Simulation summary

ω-titanium
functional: TASK
DOS within ~0.2 eV of EF: 0.703 states/eV per atom
⟨vF⟩: 2.381 10⁵ m/s

HfAl7 (Fm-3m)
functional: DFT-HSE06
enthalpy of formation: -0.15 eV atom⁻¹

AlCu2LaMg (I-4m2)
functional: DFT-PBEsol
a-axis lattice constant: 4.150 Å
lattice parameter c: 11.19 Å
ρ: 5.470 g cm⁻³
mean nearest-neighbour (NN) spacing: 2.660 Å

InNaSeTe (I212121)
functional: DFT-r2SCAN
remark: without LO-TO splitting
highest phonon wavenumber at q = 0 (without LO–TO splitting): 205 cm^-1

La4Pt2Cu5Ag (Fmm2)
functional: WC
remark: doubtful: it includes the strain energy of another functional's geometry
energy of mixing ΔE_mix (reference states: La2PtCu3 and La2PtAg3, both in space group Pmm2): 4.438 meV atom⁻¹

Al2PdCuTa2 (C2/m)
functional: r2SCAN+rVV10
atomic volume: 14.8 A^3/atom

KMgZnBO3Cl2 (R3)
functional: DFT-PBEsol
enthalpy of formation: -2.14 eV atom⁻¹

MoZrSe3Te (P3m1), -1% biaxial strain parallel to (0001)
functional: DFT (LDA)
atomic volume: 22.3 A^3/atom

Zn2MgO3 (Immm)
functional: DFT (LDA)
remark: doubtful: it includes the strain energy of another functional's geometry
enthalpy of formation: -2.08 eV atom⁻¹

Sn7SSe5Te (R3m)
functional: DFT-r2SCAN
remark: doubtful: the gap is so narrow that the bands may be inverted
hole effective mass (harmonic mean over directions): 0.236 mₑ

vacancy-ordered double perovskite RuCs2Br6
functional: SevenNet-l3i5 (machine-learned potential)
lowest ω_opt(Γ) (< 0 if imaginary): 34.46 cm^-1

NiV2 (Fmmm), +2% biaxial strain parallel to (010)
functional: DFT-PBEsol
atomic volume: 12.1 A^3/atom